DFT results

* reduced-density amorphous InGaZnO₄ (ρ = 5.53 g cm⁻³), O atom (bonded to 1 In and 2 Ga; 3.05 Å from the defect) at an O vacancy holding two H (charge 0; as two H on metals; the missing O was bonded to 1 In and 2 Ga; nearest metals Ga at 1.6 Å, In at 2.2 Å, Ga at 2.5 Å, Zn at 2.9 Å and Ga at 3.6 Å): LAK on r²SCAN geometries (remark: such values missed their lab check; a learned potential made the glass) oxygen-17 quadrupolar coupling C_Q 3.16 MHz